Calculated properties

PET-MAD-S 1.6 (machine-learned potential) run on LiAg3Lu4Te8 in P-3m1 finished: volume = 27.8 Å³/atom
r²SCAN+D3(BJ) run on Bi3Sb3Se2Te7 in Cm finished: unit-cell edge length a = 22.23 Å, lattice constant b = 4.277 Å, c lattice constant = 10.67 Å
r2SCAN run on Cd3Zn4S3Te4 in R3m, P(S) (site 2 of 3), on 1 of 9 sublattice sites finished: unit-cell edge length a = 4.207 Å, c lattice constant = 74.05 Å, mean distance between the dopant and its 4 nearest neighbours = 2.476 Å, atomic volume change ΔΩ/Ω_0 = -0.557 %
PBEsol run on ZrW4Mo5(110) in P4/mmm, 8.9 Å thick film finished: γ_surf = 3.04 J/m2
PBEsol+D3 run on Ag2CdSnS4 in I-42m, Bi substituting for S, 1 in 16 (remark: doubtful) finished: total magnetization of the cell = 0.334 μ_B, maximum site-projected spin moment = 0.142 μ_B
WC run on orthorhombic-I HfO2(010), 15.0 Å thick film finished: valence band maximum below the vacuum level = 7.03 eV
vdW-DF2 run on Li3LaAs2(10-10) in P-3m1, 11.2 Å thick film finished: valence band maximum below the vacuum level = 4.27 eV
PBEsol run on Li2FeAlO4 in Pmn21, neutral v(O) (site 1 of 3), 32-site supercell finished: average outward movement of the atoms coordinating the defect site = 0.489 Å, largest displacement of a host atom = 1.047 Å
r2SCAN run on ordered LaP0.5As0.5(110) in P4/mmm, 9.1 Å thick film finished: E_vac − E_CBM = 3.65 eV
HSE06 run on ZrNi5Al4 in P4/mmm finished: density of states within about 0.2 eV of the Fermi energy = 0.452 states/eV per atom
r²SCAN+rVV10 run on Ti2CrN3 in C2/m, Bi substituting for Ti (site 2 of 3), 25% Bi finished: density of states within about 0.4 eV of the Fermi energy = 0.253 states/eV per atom, spin polarization near the Fermi level = 43.64 %, total magnetization of the cell = 5.715 μ_B, maximum site-projected spin moment = 2.503 μ_B
rMS-RPBEl run on Ga4Se3Te3 in Cm, (010) surface, 8.1 Å film (remark: doubtful: it includes the strain energy of another functional's geometry) finished: γ_surf = 0.17 J/m2
MN15-L run on TaSi2 in P3212 finished: density of states within about 0.4 eV of the Fermi energy = 0.277 states/eV per atom
r2SCAN run on AuCu in Pmma finished: density of states within about 0.4 eV of the Fermi energy = 0.271 states/eV per atom
rVV10 run on Ga6Te4SeS in Cm, freestanding sheet, thickness of 2 layers (remark: doubtful) finished: valence band maximum below the vacuum level = 5.37 eV
r2SCAN run on InAlPAs in I212121, Sb(As), on 1 of 10 sublattice sites finished: unit-cell edge length a = 5.807 Å, lattice constant b = 5.813 Å, c lattice constant = 11.58 Å, mean distance between the dopant and its 4 nearest neighbours = 2.679 Å, atomic volume change ΔΩ/Ω_0 = 1.200 %
SevenNet-l3i5 (machine-learned potential) run on TiCr3CuTe8 in R3m finished: G_H = 12.42 GPa, Hill Young's modulus E_H = 33.22 GPa, max. Γ phonon freq. (computed cell) = 230.8 1/cm, energy of mixing ΔE_mix (reference states: Ti4CuTe8 and Cr4CuTe8, both in space group F-43m) = -2.644 meV per atom, VRH Poisson's ratio = 0.337, aggregate compressional wave velocity V_P = 2.844 km/s
r2SCAN run on LaScO3(11-20) in P-6m2, 14.8 Å thick film finished: E_vac − E_CBM = 3.90 eV
BLYP run on Fe7Ni3, (100) film, about 13 Å thick ({110} on the underlying cubic axes), with Co for the outermost Fe finished: WF = 3.84 eV
PBEsol run on BaGa5, slab model of the (10-10) surface, approximately 8 Å thick, with Au on the outermost Ga sites finished: WF = 3.91 eV
PBEsol run on BaGaAlTe4 in P4/nbm finished: average electron effective mass = 0.24 mₑ
HSE06 run on MnHfSb2(10-10) in P-3m1, 3.4 Å thick film finished: density of states within about 0.2 eV of the Fermi energy = 0.191 states/eV per atom, spin polarization near the Fermi level = 64.16 %, maximum site-projected spin moment = 4.188 μ_B
r2SCAN run on NbW4Mo(010) in Cmm2, 13.4 Å thick film finished: density of states within about 0.2 eV of the Fermi energy = 0.595 states/eV per atom
r²SCAN+rVV10 run on Mg2Cr3GaS8 in R-3m, neutral v(Mg), 28-site supercell (remark: not the ground state) finished: total magnetization of the cell = 16 μ_B, maximum site-projected spin moment = 2.862 μ_B
PET-OMAD-S (machine-learned potential) run on Al2BNAs2 in Cm finished: volume = 15.1 Å³/atom
PBEsol run on CaGa4 in C2/m, (010) surface, 12.1 Å film finished: WF = 4.03 eV
LDA+U run on KRbMnF5 in Pmmm finished: maximum site-projected spin moment = 3.730 μ_B, max. Γ phonon freq. (computed cell) = 592.6 1/cm
r2SCAN run on HfTaN2 in P-3m1 finished: volume = 11.3 Å³/atom
HSE06 run on TaMnIrRh in I-4m2 (remark: doubtful: it relaxed to a cell whose proportions differ from the given one's by over 8%) finished: density of states within about 0.4 eV of the Fermi energy = 0.288 states/eV per atom, maximum site-projected spin moment = 4.348 μ_B
vdW-DF-C09 run on ScZn2BiO6 in R3, neutral Sc(Zn) (site 1 of 2), supercell size: 40 atoms, reference: pure elements (remark: doubtful: it includes the strain energy of another functional's geometry) finished: energy of formation = -5.82 eV
r2SCAN run on NaHgF3(11-20) in R3c, 5.9 Å thick film finished: calculated electronic band gap = 2.89 eV
r2SCAN run on GaAl3AsSb3 in Amm2 finished: unit-cell edge length a = 4.285 Å, lattice constant b = 8.560 Å, c lattice constant = 12.09 Å